Relaxed structures from a DFT study of Si(OEt)4 adsorbed on fluorinated bixbyite In2O3(111), with 3.4 bridging F per nm²

They can include metastable forms and reference structures, such as a clean host or a free molecule. Learned potentials proposed many of the starting structures, and made any amorphous part.

A slab (C8F12H20In48O70Si), relaxed in r2SCAN+rVV10 with the first 43 atoms held:
159
Lattice="14.3236 0 0 -7.1618 12.4046 0 0 0 33" pbc="T T F"
F 4.151 0.143 5.001
F 12.12 3.526 5
F 5.206 8.733 5
F -0.077 6.39 5.285
F 1.662 9.144 5.285
F -1.592 9.274 5.285
O 3.451 6.006 5.653
O -3.689 6.41 5.653
O 0.231 12.391 5.653
O 8.844 3.03 5.839
O 5.36 3.228 5.839
O 7.274 6.145 5.839
O 10.521 0.148 5.889
O 2.026 3.216 5.889
O 8.93 9.039 5.889
In -1.907 5.341 6.19
In 3.485 8.084 6.189
In -1.586 11.382 6.19
In 3.672 1.929 6.34
In 7.034 1.99 6.258
In 10.812 2.217 6.339
In 9.079 5.097 6.258
In 5.365 5.315 6.258
In 6.994 8.256 6.339
In -0.003 8.269 6.433
In 1.715 5.209 6.535
In -3.512 8.311 6.535
In 1.789 11.287 6.535
In 0.351 2.24 6.654
In -5.401 10.977 6.654
In 5.042 11.591 6.654
O 1.878 0.639 6.799
O 12.827 1.309 6.797
O 6.772 10.455 6.797
O -0.246 4.362 7.107
O 3.502 10.012 7.106
O -3.265 10.432 7.107
O 5.278 0.785 7.202
O 11.001 4.179 7.202
O 5.2 7.438 7.201
O -1.668 7.31 7.318
O 1.661 7.307 7.317
O -0.001 10.191 7.318
O 7.275 2.267 8.352
O 5.45 4.962 8.374
O 8.709 5.202 8.357
O 10.51 1.809 8.526
O 7.488 8.185 8.55
O 3.482 2.408 8.561
O 1.953 4.91 8.734
O -3.891 8.268 8.721
O 1.934 11.632 8.709
O 0.282 2.022 8.798
O -5.556 11.143 8.799
O 5.268 11.647 8.8
In 2.053 0.883 9.113
In 12.529 1.341 9.117
In 6.895 10.182 9.111
In 5.384 1.365 9.197
In 10.451 3.992 9.183
In 5.617 7.053 9.212
In -0.028 4.154 9.262
In -3.554 10.349 9.263
In 3.574 10.314 9.265
In 7.15 4.144 9.415
In 8.725 1.162 9.496
In 1.784 6.965 9.519
In 8.942 6.982 9.535
In -2.014 7.39 9.497
In 0.237 10.453 9.497
In 3.803 4.266 9.589
O -0.265 6.242 9.838
O 1.885 9.059 9.841
O -1.628 9.508 9.849
O 3.896 0.013 9.882
O 12.35 3.368 9.895
O 5.218 9.024 9.874
O 6.822 0.059 10.068
O 10.862 5.883 10.059
O 3.799 6.447 10.162
O 8.863 3.229 10.384
O 5.543 3.103 10.477
O 7.068 6.056 10.472
O 12.636 0.927 11.249
O 1.619 0.984 11.23
O 7.203 10.501 11.23
O 0.241 3.812 11.333
O -3.969 10.28 11.347
O 3.732 10.721 11.342
O 9.028 0.716 11.577
O 9.226 7.442 11.638
O 3.326 4.227 11.704
O 0.271 10.241 11.849
O 1.528 7.061 11.861
O -1.847 7.515 11.859
In -1.696 2.971 12.049
In 5.43 9.448 12.024
In -3.745 12.356 12.028
In -0.174 5.888 12.077
In 2.137 9.353 12.084
In -1.977 9.589 12.099
In 7.152 12.403 12.103
In -3.517 6.107 12.189
In -0.049 12.391 12.202
In 3.503 6.272 12.343
In 10.865 0.108 12.42
In 1.814 2.925 12.403
In 8.804 9.37 12.421
In 8.944 2.837 12.456
In 7.484 6.327 12.547
In 5.167 3.139 12.582
O 3.828 8.324 12.731
O -1.901 4.923 12.778
O 9.111 4.923 12.794
O -1.917 11.595 12.757
O 7.002 2.051 12.876
O 3.549 1.824 12.968
O 10.887 2.16 12.993
O 5.514 5.376 12.998
O 7.011 8.381 12.951
F -0.009 1.856 13.29
F -5.558 11.477 13.291
F 5.552 11.477 13.294
F 1.177 4.675 13.543
F -3.698 9.017 13.578
F 2.421 11.185 13.565
H 1.484 7.388 14.388
O 3.813 5.972 14.535
O 7.071 5.906 14.684
H 9.491 7.139 14.692
O 5.32 3.668 14.776
Si 5.423 5.354 14.773
H 5.187 0.94 14.872
C 2.007 7.381 15.349
H 8.706 4.891 15.391
H 2.104 5.234 15.402
H 2.671 8.247 15.386
C 2.767 6.088 15.531
H 6.861 2.615 15.651
C 8.118 5.772 15.662
C 8.992 7.003 15.656
C 5.035 1.484 15.805
C 5.794 2.786 15.824
H 3.965 1.655 15.928
H 8.413 7.906 15.857
H 1.257 7.477 16.137
O 5.373 5.582 16.44
H 9.776 6.915 16.41
H 3.226 6.031 16.514
H 5.385 0.858 16.628
H 7.663 5.602 16.637
H 4.666 7.522 16.67
H 5.663 3.313 16.769
H 6.409 7.353 16.756
C 5.468 6.866 17.037
C 5.38 6.717 18.539
H 4.432 6.257 18.824
H 6.188 6.082 18.906
H 5.454 7.69 19.027

A slab (C8F12H20In48O70Si), relaxed in r2SCAN+rVV10 with the first 43 atoms held:
159
Lattice="14.3236 0 0 -7.1618 12.4046 0 0 0 33" pbc="T T F"
F 4.151 0.143 5.001
F 12.12 3.526 5
F 5.206 8.733 5
F -0.077 6.39 5.285
F 1.662 9.144 5.285
F -1.592 9.274 5.285
O 3.451 6.006 5.653
O -3.689 6.41 5.653
O 0.231 12.391 5.653
O 8.844 3.03 5.839
O 5.36 3.228 5.839
O 7.274 6.145 5.839
O 10.521 0.148 5.889
O 2.026 3.216 5.889
O 8.93 9.039 5.889
In -1.907 5.341 6.19
In 3.485 8.084 6.189
In -1.586 11.382 6.19
In 3.672 1.929 6.34
In 7.034 1.99 6.258
In 10.812 2.217 6.339
In 9.079 5.097 6.258
In 5.365 5.315 6.258
In 6.994 8.256 6.339
In -0.003 8.269 6.433
In 1.715 5.209 6.535
In -3.512 8.311 6.535
In 1.789 11.287 6.535
In 0.351 2.24 6.654
In -5.401 10.977 6.654
In 5.042 11.591 6.654
O 1.878 0.639 6.799
O 12.827 1.309 6.797
O 6.772 10.455 6.797
O -0.246 4.362 7.107
O 3.502 10.012 7.106
O -3.265 10.432 7.107
O 5.278 0.785 7.202
O 11.001 4.179 7.202
O 5.2 7.438 7.201
O -1.668 7.31 7.318
O 1.661 7.307 7.317
O -0.001 10.191 7.318
O 7.314 2.241 8.322
O 5.462 4.945 8.322
O 8.733 5.217 8.334
O 10.567 1.847 8.541
O 3.483 2.349 8.523
O 7.454 8.214 8.541
O 1.924 4.873 8.716
O -3.916 8.277 8.71
O 1.968 11.643 8.702
O 0.288 2.03 8.839
O -5.564 11.137 8.825
O 5.264 11.659 8.839
In 2.067 0.87 9.133
In 6.878 10.182 9.137
In 5.428 1.293 9.202
In 12.54 1.364 9.179
In 10.514 4.053 9.225
In 5.577 7.071 9.2
In -0.011 4.138 9.341
In -3.574 10.334 9.295
In 3.575 10.34 9.303
In 7.171 4.135 9.354
In 3.829 4.22 9.445
In 8.761 1.198 9.453
In 1.794 6.923 9.465
In 8.905 6.978 9.494
In -2.08 7.382 9.487
In 0.263 10.479 9.472
O -0.302 6.247 9.8
O 1.899 9.032 9.774
O -1.609 9.521 9.79
O 5.18 9.043 9.929
O -3.248 12.381 9.903
O -1.926 3.396 10.007
O 6.871 0.037 10.12
O 3.784 6.417 10.106
O 10.821 5.923 10.182
O 5.61 3.049 10.372
O 8.885 3.3 10.352
O 7.001 6.038 10.371
O 1.679 0.962 11.257
O 12.657 0.955 11.329
O 7.161 10.466 11.281
O 3.332 4.071 11.442
O 9.104 0.818 11.458
O 9.011 7.491 11.514
O -3.909 10.245 11.457
O 3.624 10.66 11.508
O 0.242 3.945 11.579
O 1.555 6.976 11.758
O -1.915 7.606 11.807
O 0.359 10.184 11.818
In -0.307 6.085 11.984
In 2.116 9.088 11.959
In -1.816 9.665 11.98
In 5.354 9.402 12.1
In -7.144 12.381 12.124
In -3.655 12.354 12.064
In -1.663 3.008 12.226
In 3.522 6.05 12.292
In 0.151 12.384 12.307
In 10.825 0.17 12.437
In 1.912 2.919 12.429
In 8.926 2.927 12.422
In 5.236 3.157 12.446
In 7.241 6.29 12.447
In 10.591 6.389 12.404
In 8.725 9.344 12.426
O 8.885 5.019 12.807
O -2.032 5.068 12.808
O 3.792 8.134 12.77
O -1.792 11.6 12.753
O 7.031 2.083 12.875
O 5.451 5.228 12.88
O 3.671 1.833 13
O 10.846 2.235 13.003
O 6.907 8.313 13.019
F 0.18 1.764 13.316
F -5.561 11.419 13.319
F 5.5 11.49 13.321
F -4.064 8.459 13.606
F 1.949 11.878 13.641
F 2.27 4.732 13.657
H 0.206 8.873 14.094
O -0.467 6.262 14.166
O -1.394 3.578 14.539
H 1.477 6.76 14.53
Si -1.756 5.215 14.62
O -3.32 5.899 14.623
H 8.531 7.052 14.929
C 0.505 6.93 14.994
H 9.396 4.732 15.139
C 0.181 8.403 15.085
H 12.852 1.675 15.245
H 0.899 2.428 15.496
H -0.814 8.569 15.503
C -1.242 2.664 15.646
C 9.964 5.559 15.567
H 0.913 8.921 15.708
C 9.057 6.735 15.832
H 0.519 6.445 15.968
C 0.148 2.701 16.237
H 9.612 7.599 16.198
O -1.512 5.306 16.281
H 12.335 2.913 16.401
H 10.439 5.216 16.485
H 0.371 3.693 16.626
H 8.308 6.451 16.574
H -2.592 7.005 16.795
H 0.211 1.984 17.058
C -1.795 6.359 17.181
H -0.908 6.995 17.297
H 11.255 5.18 18.477
C -2.165 5.79 18.535
H -1.357 5.162 18.911
H -2.34 6.595 19.252

A slab (C8F12H20In48O70Si), relaxed in r2SCAN+rVV10 with the first 43 atoms held:
159
Lattice="14.3236 0 0 -7.1618 12.4046 0 0 0 33" pbc="T T F"
F 4.151 0.143 5.001
F 12.12 3.526 5
F 5.206 8.733 5
F -0.077 6.39 5.285
F 1.662 9.144 5.285
F -1.592 9.274 5.285
O 3.451 6.006 5.653
O -3.689 6.41 5.653
O 0.231 12.391 5.653
O 8.844 3.03 5.839
O 5.36 3.228 5.839
O 7.274 6.145 5.839
O 10.521 0.148 5.889
O 2.026 3.216 5.889
O 8.93 9.039 5.889
In -1.907 5.341 6.19
In 3.485 8.084 6.189
In -1.586 11.382 6.19
In 3.672 1.929 6.34
In 7.034 1.99 6.258
In 10.812 2.217 6.339
In 9.079 5.097 6.258
In 5.365 5.315 6.258
In 6.994 8.256 6.339
In -0.003 8.269 6.433
In 1.715 5.209 6.535
In -3.512 8.311 6.535
In 1.789 11.287 6.535
In 0.351 2.24 6.654
In -5.401 10.977 6.654
In 5.042 11.591 6.654
O 1.878 0.639 6.799
O 12.827 1.309 6.797
O 6.772 10.455 6.797
O -0.246 4.362 7.107
O 3.502 10.012 7.106
O -3.265 10.432 7.107
O 5.278 0.785 7.202
O 11.001 4.179 7.202
O 5.2 7.438 7.201
O -1.668 7.31 7.318
O 1.661 7.307 7.317
O -0.001 10.191 7.318
O 7.313 2.257 8.323
O 5.453 4.941 8.324
O 8.71 5.209 8.323
O 10.555 1.845 8.533
O 3.478 2.339 8.534
O 7.444 8.22 8.533
O 1.929 4.872 8.709
O -3.909 8.294 8.709
O 1.974 11.64 8.709
O 0.295 2.027 8.839
O -5.558 11.132 8.838
O 5.255 11.648 8.838
In 2.056 0.864 9.144
In 12.542 1.349 9.144
In 6.879 10.188 9.145
In 5.419 1.292 9.201
In 10.491 4.049 9.201
In 5.566 7.063 9.201
In -0.002 4.153 9.325
In -3.569 10.326 9.323
In 3.562 10.327 9.324
In 8.756 1.204 9.448
In 7.159 4.136 9.366
In 3.821 4.216 9.451
In 1.775 6.923 9.482
In 8.899 6.984 9.45
In -2.056 7.4 9.484
In 0.275 10.483 9.481
O -0.301 6.244 9.812
O 1.902 9.02 9.805
O -1.606 9.541 9.805
O -1.926 3.39 9.918
O 5.184 9.043 9.92
O -3.266 12.374 9.917
O 6.886 0.067 10.1
O 10.82 5.931 10.104
O 3.771 6.406 10.104
O 5.598 3.042 10.38
O 8.886 3.331 10.379
O 6.992 6.034 10.38
O 1.661 0.959 11.299
O 12.658 0.957 11.297
O 7.16 10.481 11.301
O 9.137 0.854 11.451
O 3.327 4.065 11.455
O 9.015 7.489 11.454
O 0.244 3.937 11.552
O -3.876 10.221 11.555
O 3.623 10.649 11.555
O 1.514 6.947 11.788
O -1.902 7.616 11.781
O 0.384 10.247 11.772
In -0.356 6.064 12.046
In 2.087 9.061 12.034
In -1.732 9.688 12.028
In -1.719 3.054 12.068
In 5.371 9.385 12.074
In -3.655 12.367 12.07
In 7.16 12.402 12.178
In 7.337 0.028 12.28
In 3.513 6.037 12.283
In 10.63 6.344 12.281
In 10.843 0.186 12.434
In 1.894 2.916 12.435
In 8.738 9.3 12.437
In 8.964 2.96 12.454
In 5.238 3.16 12.455
In 7.274 6.285 12.455
O -2.072 5.031 12.705
O 3.837 8.096 12.706
O -1.771 11.688 12.704
O 7.06 2.124 12.885
O 8.953 5.056 12.882
O 5.465 5.228 12.886
O 3.661 1.845 13.026
O 10.893 2.254 13.021
O 6.926 8.308 13.027
F 0.078 1.865 13.358
F -5.583 11.396 13.363
F 5.498 11.539 13.36
F 2.225 4.715 13.672
F -4.183 8.104 13.678
F 1.945 11.985 13.672
O 1.409 8.886 14.337
O -1.237 9.259 14.336
O -0.214 6.799 14.409
H 3.12 9.99 14.569
H -3.052 10.18 14.56
H -1.277 5.077 14.703
Si -0.012 8.34 14.942
H 3.707 7.64 15.107
H -1.34 11.863 15.123
C 2.478 9.392 15.213
C -2.216 9.915 15.205
C -0.788 5.812 15.338
H 1.067 4.775 15.582
H -1.576 6.304 15.918
C 3.24 8.268 15.864
H -2.589 9.17 15.911
H 2.017 10.063 15.938
C -1.642 11.135 15.876
C 0.281 5.2 16.207
H 2.593 7.663 16.5
O 0.092 8.451 16.536
H 4.031 8.694 16.487
H -0.786 10.89 16.507
H -2.411 11.594 16.502
H -0.163 4.405 16.81
H 0.731 5.933 16.879
C -0.639 8.282 17.745
H -1.068 7.276 17.776
H -1.46 9.003 17.773
H 1.112 7.778 18.891
C 0.296 8.5 18.91
H 0.721 9.504 18.876
H -0.246 8.385 19.85

A slab (F12In48O66), relaxed in r2SCAN+rVV10 with the first 43 atoms held:
126
Lattice="14.3236 0 0 -7.1618 12.4046 0 0 0 26" pbc="T T F"
F 4.151 0.143 5.001
F 12.12 3.526 5
F 5.206 8.733 5
F -0.077 6.39 5.285
F 1.662 9.144 5.285
F -1.592 9.274 5.285
O 3.451 6.006 5.653
O -3.689 6.41 5.653
O 0.231 12.391 5.653
O 8.844 3.03 5.839
O 5.36 3.228 5.839
O 7.274 6.145 5.839
O 10.521 0.148 5.889
O 2.026 3.216 5.889
O 8.93 9.039 5.889
In -1.907 5.341 6.19
In 3.485 8.084 6.189
In -1.586 11.382 6.19
In 3.672 1.929 6.34
In 7.034 1.99 6.258
In 10.812 2.217 6.339
In 9.079 5.097 6.258
In 5.365 5.315 6.258
In 6.994 8.256 6.339
In -0.003 8.269 6.433
In 1.715 5.209 6.535
In -3.512 8.311 6.535
In 1.789 11.287 6.535
In 0.351 2.24 6.654
In -5.401 10.977 6.654
In 5.042 11.591 6.654
O 1.878 0.639 6.799
O 12.827 1.309 6.797
O 6.772 10.455 6.797
O -0.246 4.362 7.107
O 3.502 10.012 7.106
O -3.265 10.432 7.107
O 5.278 0.785 7.202
O 11.001 4.179 7.202
O 5.2 7.438 7.201
O -1.668 7.31 7.318
O 1.661 7.307 7.317
O -0.001 10.191 7.318
O 7.298 2.249 8.349
O 5.457 4.957 8.349
O 8.722 5.196 8.349
O 10.512 1.811 8.54
O 3.47 2.392 8.54
O 7.495 8.199 8.54
O 1.938 4.906 8.722
O -3.886 8.269 8.723
O 1.939 11.632 8.723
O 0.282 2.018 8.809
O -5.559 11.148 8.809
O 5.268 11.641 8.809
In 2.05 0.883 9.13
In 12.529 1.336 9.13
In 6.897 10.184 9.129
In 5.387 1.347 9.191
In 10.458 3.993 9.191
In 5.631 7.062 9.19
In -0.029 4.151 9.277
In 3.576 10.305 9.277
In -3.556 10.35 9.277
In 7.159 4.134 9.382
In 8.731 1.162 9.522
In 3.799 4.259 9.521
In 1.769 6.966 9.508
In 8.947 6.981 9.521
In -2.017 7.386 9.509
In 0.239 10.455 9.509
O -0.266 6.241 9.848
O 1.885 9.056 9.849
O -1.629 9.511 9.849
O 3.893 0.018 9.9
O 12.357 3.364 9.9
O 5.228 9.021 9.9
O 6.823 0.06 10.084
O 10.855 5.88 10.084
O 3.798 6.462 10.083
O 5.538 3.101 10.407
O 8.864 3.247 10.408
O 7.075 6.054 10.407
O 12.636 0.92 11.267
O 1.637 0.998 11.267
O 7.203 10.485 11.267
O 0.232 3.828 11.368
O -3.968 10.287 11.367
O 3.727 10.693 11.367
O 9.002 0.728 11.615
O 3.287 4.241 11.613
O 9.188 7.434 11.613
O 1.566 7.048 11.857
O -1.846 7.521 11.857
O 0.27 10.239 11.858
In 14.321 -0.001 12.13
In -1.705 2.982 12.06
In -0.162 5.899 12.1
In 2.129 9.317 12.101
In 5.427 9.439 12.06
In -1.977 9.592 12.101
In -3.732 12.388 12.06
In 7.093 0.003 12.224
In 10.77 6.143 12.224
In 3.614 6.257 12.223
In 10.849 0.104 12.433
In 1.824 2.954 12.433
In 8.803 9.345 12.433
In 8.918 2.874 12.491
In 5.187 3.241 12.49
In 7.371 6.289 12.49
O -1.925 4.946 12.77
O 3.836 8.267 12.769
O -1.921 11.596 12.77
O 6.961 2.108 12.877
O 9.012 4.977 12.878
O 5.502 5.319 12.875
O 3.61 1.902 12.977
O 10.866 2.177 12.976
O 7 8.323 12.976
F -0.01 1.867 13.299
F -5.545 11.477 13.299
F 5.545 11.464 13.299
F 1.296 4.719 13.566
F -3.725 8.923 13.565
F 2.424 11.165 13.565

The free adsorbate (C8H20O4Si), relaxed in r2SCAN+rVV10:
33
C8H20O4Si
Si -0.032 0.092 -0.488
C 3.62 1.389 -1.138
C 2.602 0.334 -0.776
O 1.297 0.829 -1.066
H 3.453 2.296 -0.556
H 3.542 1.642 -2.195
H 4.631 1.028 -0.939
H 2.68 0.076 0.289
H 2.777 -0.582 -1.353
C 0.09 1.101 3.338
C 0.068 1.385 1.855
O -0.064 0.153 1.146
H 0.187 2.03 3.902
H -0.831 0.604 3.644
H 0.93 0.452 3.59
H -0.769 2.045 1.599
H 0.99 1.892 1.543
C -3.508 1.559 -1.621
C -2.616 0.531 -0.968
O -1.253 0.904 -1.175
H -3.338 2.545 -1.186
H -3.3 1.616 -2.69
H -4.557 1.293 -1.484
H -2.823 0.468 0.108
H -2.787 -0.462 -1.398
C -0.557 -3.779 -0.345
C 0.337 -2.587 -0.101
O -0.137 -1.481 -0.867
H -1.576 -3.564 -0.021
H -0.579 -4.03 -1.406
H -0.193 -4.646 0.21
H 0.353 -2.323 0.96
H 1.365 -2.812 -0.41
